TaH2Cp2 adsorbed on N-terminated ε-TaN(10-11) by r²SCAN+rVV10//rev-vdW-DF2 (remark: the same calculation in rev-vdW-DF2 missed its lab check; an adsorbate's ring lies on the surface, and has nearly left its metal) → formation energy (against Ta(s), CH4(g) and H2(g)) 7.91 eV
V_O near the interfaces of a Hf0.5Zr0.5O2/SiO2 bilayer on Si(001), 1.0 Å into the amorphous SiO2 from interface 4, the lower (001) face of Si against SiO2, at a site bonded to 2 Si, Fermi level at the VBM of Si, against O2 molecules by DFT (r2SCAN) (remark: one site in one model; not converged with the cell's size; not checked against measurements) → formation energy (charge +2) 6.03 eV
CH2(ads) on I-precovered Mo(110) with an I areal density of 6.2 × 10^14 cm⁻², simulation cell of 1.12 nm² in the surface plane by optB88-vdW//rev-vdW-DF2 (remark: the same calculation in rev-vdW-DF2 missed its lab check on clean surfaces) → formation energy (against CH4(g) and H2(g)) 0.63 eV, change in adsorption energy from the clean surface (positive if weaker) 0.33 eV
CHOH on PF3-precovered Ru(0001) (2.9 PF3/nm²), simulation cell of 1.02 nm² in the surface plane by optB88-vdW//rev-vdW-DF2 (remark: the same calculation in rev-vdW-DF2 missed its lab check on clean surfaces; an adsorbed state may be short-lived) → formation energy (against CH4(g), H2O(g) and H2(g)) 1.11 eV
SiCl3 on Si-terminated Mo3Si(110) with 8.9 O atoms per nm² preadsorbed, simulation cell of 1.35 nm² in the surface plane by rev-vdW-DF2 (remark: this method missed its lab check on clean surfaces; the layer has a lower arrangement that the search missed) → formation energy (against HCl(g), SiH4(g) and H2(g)) -2.83 eV
indium on the hafnium site near the interface of a-HfO2 on a-In2O3, 1.3 Å deep into the amorphous HfO2 from interface 1, 6-fold coordinated by O, Fermi level at a-In2O3 VBM, tetragonal In and hcp Hf as references by hybrid DFT (HSE06) (remark: one site in one model; not converged with the cell's size; a hybrid's energy for a metal is a doubtful reference; not checked against measurements) → formation energy (charge +1) 5.72 eV, formation energy (charge 0) 7.79 eV, formation energy (charge -1) 8.92 eV
chlorine interstitial (Cl_i) in amorphous In-Zn oxide with In:Zn = 1:2, at a site where it relaxes in charge state -1 to a chloride ion with Cl–Zn bond lengths of 2.33, 2.51 and 2.66 Å, Fermi level at the CBM, relative to ½Cl2 by HSE06 (relaxed in HSE06) (remark: a learned potential made the glass; not checked against measurements; one site in one model; includes a lasting rearrangement of the glass) → formation energy (charge -1) -0.95 eV
interstitial O near the HfO2/Si(001) interface, 0.6 Å into the Si from interface 2, the lower (001) face of Si against HfO2, bonded to 2 Si at charge 0, bonded to 1 Hf + 1 Si at charge -2, Fermi level at the VBM of Si, against O2 molecules by DFT (r2SCAN) (remark: one site in one model; not checked against measurements) → formation energy (charge 0) -3.94 eV
SiCH3 adsorbed on Al/Cu-terminated θ-CuAl2 (101) slab by r²SCAN+rVV10//rev-vdW-DF2 (remark: the same calculation in rev-vdW-DF2 missed its lab check) → formation energy (against CH4(g), SiH4(g) and H2(g)) 0.18 eV
aluminum–N(CH3)2 fragment on the Al/Ru-terminated RuAl(110) surface by RPBE//rev-vdW-DF2 (remark: the same calculation in rev-vdW-DF2 missed its lab check) → formation energy (against Al(s), CH4(g), NH3(g) and H2(g)) 0.86 eV
interstitial Fe near the Si4O5N2/Si(001) interface, 0.2 Å into the Si from interface 2, bonded to 1 N + 4 Si at charge +2, bonded to 1 N + 5 Si at charge -1, Fermi level at the VBM of Si, against bcc Fe by HISS (remark: one site in one model; includes a wider rearrangement of the stack; not converged with the cell's size; a hybrid's energy for a metal is a doubtful reference; not checked against measurements) → formation energy (charge +2) 1.75 eV, formation energy (charge -1) 4.71 eV
TaF adsorbed on Al-terminated Al3Ta(110) precovered with 8.6 F per nm², 1.4 nm² cell by r²SCAN+rVV10//rev-vdW-DF2 (remark: the same calculation in rev-vdW-DF2 missed its lab check on clean surfaces; the surface itself rearranges; the layer rearranges into a higher form than its reference, and a lower one may exist) → formation energy (against Ta(s), HF(g) and H2(g)) 0.36 eV, change in adsorption energy from the clean surface (positive if weaker) 0.59 eV
oxygen vacancy close to the interface between amorphous SiO2 and (-201) β-Ga2O3, 2.9 Å into the β-Ga2O3 from interface 1, at a site bonded to 4 Ga, Fermi level at the VBM of β-Ga2O3, against O2 molecules by DFT (r2SCAN) (remark: one site in one model; not converged with the cell's size; not checked against measurements) → formation energy (charge +2) 0.67 eV, formation energy (charge -2) 10.58 eV
CCHCHCC(ads) on O-precovered Rh(211) with an O areal density of 16.9 × 10^14 cm⁻², simulation cell of 1.07 nm² in the surface plane by rev-vdW-DF2 (remark: this method missed its lab check on clean surfaces; the surface itself rearranges; the layer rearranges into a higher form than its reference, and a lower one may exist; the layer has a lower arrangement that the search missed; may include a further rebuilding of the surface; the layer is metastable) → formation energy (against CH4(g) and H2(g)) 7.40 eV, change in adsorption energy from the clean surface (positive if weaker) 2.48 eV
atomic H adsorbed on Al/Ni-terminated NiAl(110) precovered with 3.0 Me-amd per nm², 1.64 nm² cell, Me-amd: N,N'-dimethylacetamidinate by optB88-vdW//rev-vdW-DF2 (remark: the same calculation in rev-vdW-DF2 missed its lab check on clean surfaces) → formation energy (against H2(g)) -0.37 eV
Si vacancy near the nitrided SiO2/4H-SiC interfaces on both polar faces, 0.6 Å into the 4H-SiC from interface 1, the Si face, (0001), of 4H-SiC against nitrided SiO2, at a site bonded to 3 C + 1 N, Fermi level at the VBM of 4H-SiC, against Si by hybrid DFT (HSE06) (remark: one site in one model; the defect moves or rebonds away from this site; not checked against measurements) → formation energy (charge +2) 4.40 eV, formation energy (charge +1) 5.75 eV, formation energy (charge 0) 7.58 eV
O-site vacancy in 14:1 In:W amorphous oxide (cation atomic ratio), site-averaged (9 sites, 4 In per O site), E_F = CBM, vs ½O2 by hybrid DFT (HSE06) (remark: a learned potential made the glass; not checked against measurements; single trapped electrons weren't searched, and may be lower in hybrids; some of its traps are shallow in r2SCAN, and may ionise in a larger cell; at some sites another trap is over 1 eV lower) → formation energy (charge 0) 3.10 eV
interstitial O near the interface of SiO2 on the polar faces of Al0.25Ga0.75N, 2.4 Å into the Al0.25Ga0.75N from interface 2, the N face, (000-1), of Al0.25Ga0.75N against SiO2, bonded to 2 Al + 2 Ga at charge +2, bonded to 2 Al + 1 Ga at charge -2, Fermi level at the VBM of Al0.25Ga0.75N, against O2 molecules by DFT (r2SCAN) (remark: one site in one model; not checked against measurements) → formation energy (charge 0) 0.40 eV, formation energy (charge -1) 2.59 eV
Me-amd adsorbed on Al-terminated Ni2Al3(10-11), Me-amd: N,N'-dimethylacetamidinate by r²SCAN+rVV10//rev-vdW-DF2 (remark: the same calculation in rev-vdW-DF2 missed its lab check) → formation energy (against CH4(g), NH3(g) and H2(g)) 2.29 eV
interstitial oxygen near the interface between amorphous HfO2 and the underlying amorphous InGaZnO4, 3.2 Å into the amorphous HfO2 from interface 2, bonded to 1 Hf + 1 O at charge +2, bonded to 1 Ga + 2 In + 1 Zn at charge -2, Fermi level at the VBM of amorphous InGaZnO4, against O2 molecules by DFT (r2SCAN) (remark: one site in one model; the defect moves or rebonds away from this site; not checked against measurements) → formation energy (charge 0) 0.56 eV
O vacancy close to the o-HfO2(100)/a-SiO2 heterointerface, 0.4 Å into the orthorhombic HfO2 from interface 2, at a site bonded to 2 Hf, Fermi level at the VBM of orthorhombic HfO2, against O2 molecules by HISS (remark: one site in one model; not checked against measurements) → formation energy (charge +2) -3.80 eV, formation energy (charge +1) 1.52 eV, formation energy (charge 0) 6.78 eV, formation energy (charge -1) 12.97 eV, formation energy (charge -2) 18.96 eV
nitrogen on the oxygen site near the interface of a-Al2O3 on a-In3GaZn2O8, 6.9 Å into the amorphous In3GaZn2O8 from interface 1, at a site bonded to 1 Ga + 1 In + 2 Zn, Fermi level at the VBM of amorphous In3GaZn2O8, against N2 molecules and O2 molecules by HISS (remark: one site in one model; not checked against measurements) → formation energy (charge 0) 4.89 eV, formation energy (charge -1) 6.49 eV
V_Ga near the interface of Si3N4 on the polar faces of Al0.25Ga0.75N, 3.2 Å into the Al0.25Ga0.75N from interface 1, the metal face, (0001), of Al0.25Ga0.75N against Si3N4, at a site bonded to 4 N, Fermi level at the VBM of Al0.25Ga0.75N, against α-Ga by HISS (remark: one site in one model; a broken-symmetry spin state; a hybrid's energy for a metal is a doubtful reference; not checked against measurements) → formation energy (charge +1) 5.94 eV
an O vacancy near the interface of HfO2/SiO2 on Si(001), 4.6 Å into the amorphous HfO2 from interface 3, the second interface of SiO2 with HfO2, at a site bonded to 3 Hf, Fermi level at the VBM of Si, against O2 molecules by HISS (remark: one site in one model; not checked against measurements) → formation energy (charge +1) 6.32 eV, formation energy (charge 0) 6.78 eV
fluorine interstitial defect in amorphous In-Ga-Zn oxide of metal composition In:Ga:Zn = 3:1:1, site where it relaxes to a fluoride ion in the -1 charge state, d(F–In) = 2.24, 2.34, 2.47 Å, E_F = E_C, μ_F = ½E(F2) by HISS (remark: a learned potential made the glass; not checked against measurements; one site in one model) → formation energy (charge -1) -3.71 eV
CH2CH2OH on CO-precovered Ir(111) (7.8 CO/nm²), simulation cell of 1.03 nm² in the surface plane by r²SCAN+rVV10//rev-vdW-DF2 (remark: the same calculation in rev-vdW-DF2 missed its lab check on clean surfaces; the layer rearranges into a higher form than its reference, and a lower one may exist) → formation energy (against CH4(g), H2O(g) and H2(g)) 1.76 eV, change in adsorption energy from the clean surface (positive if weaker) 0.65 eV
Cp adsorbed on Si-terminated NiSi2(111) precovered with 5.2 CH3 per nm², simulation cell of 1.15 nm² in the surface plane by optB88-vdW//rev-vdW-DF2 (remark: the same calculation in rev-vdW-DF2 missed its lab check on clean surfaces) → formation energy (against CH4(g) and H2(g)) 5.67 eV, change in adsorption energy from the clean surface (positive if weaker) 0.57 eV
SiH3SiHSiH3(ads) on CoSi(100) (Co/Si-terminated, precovered with Cp at 1.9 × 10¹⁴ cm⁻²), simulation cell of 1.56 nm² in the surface plane by RPBE//rev-vdW-DF2 (remark: the same calculation in rev-vdW-DF2 missed its lab check on clean surfaces) → formation energy (against SiH4(g) and H2(g)) -1.56 eV
SiH2CH3 adsorbed on Si-terminated CoSi2(111) precovered with 0.7 iPr-dad per nm², 1.49 nm² cell, iPr-dad: 1,4-diisopropyl-1,4-diazabutadiene by r²SCAN+rVV10//rev-vdW-DF2 (remark: the same calculation in rev-vdW-DF2 missed its lab check on clean surfaces) → formation energy (against CH4(g), SiH4(g) and H2(g)) -0.84 eV
SiHCl2 adsorbed on Ni/Si-terminated NiSi(111) precovered with 1.7 CH2CHCH2 per nm², 1.16 nm² cell by r²SCAN+rVV10//rev-vdW-DF2 (remark: the same calculation in rev-vdW-DF2 missed its lab check on clean surfaces) → formation energy (against HCl(g), SiH4(g) and H2(g)) -2.86 eV, change in adsorption energy from the clean surface (positive if weaker) -0.05 eV
missing Ge atom close to the Al2O3/Ge(001) heterointerface, depth 7.6 Å into Ge measured from interface 1, the upper Ge(001) face facing Al2O3, site bonded to 4 Ge, Fermi energy at the Ge VBM, μ_Ge referenced to Ge by DFT (r2SCAN) (remark: one site in one model; not converged with the cell's size; not checked against measurements) → formation energy (charge 0) 2.56 eV, formation energy (charge -1) 2.39 eV, formation energy (charge -2) 2.36 eV
F-doped amorphous In-Zn-O (one F_O, In:Zn = 1:3), substituting for O that had Zn neighbors at 1.95, 2.00 and 2.03 Å and one In at 2.05 Å, Fermi energy at the conduction band edge, with respect to ½F2 and ½O2 by DFT (r2SCAN) (remark: a learned potential made the glass; not checked against measurements; one site in one model; includes a lasting rearrangement of the glass) → formation energy (charge +1) -1.30 eV